Computed values

We ran HSE06 (partly with r2SCAN force constants) + T-matrix and Boltzmann transport on a Ba-for-Si substitution (BaSi) in 4H-silicon carbide (polytype 4H, cubic (k) Si site, charge state -2, N_def = 1E20 cm^-3, direction-averaged, carrier scattering of phonons omitted) (remark: the same calculation in r2SCAN missed its lab check on dopants that give free carriers; the defect's scattering is probably a little low; from a small supercell, whose images affect the defect strongly) and found that its relative lowering of the 300 K lattice thermal conductivity is 73 % and its defect-induced thermal resistivity at 300 K is 5.7 m K/kW.

When N at an interstitial site (Nᵢ) in cubic diamond (carbon) (uncharged, spin moment 1 μB per defect, 1e20 defects per cm³) is calculated with r2SCAN + T-matrix and Boltzmann transport (remark: this method missed its lab check; leaves out scattering by the defect's spin or reorientation), the relative lowering of the 300 K lattice thermal conductivity is 64 % and the defect-induced thermal resistivity at 300 K is 0.75 m K/kW.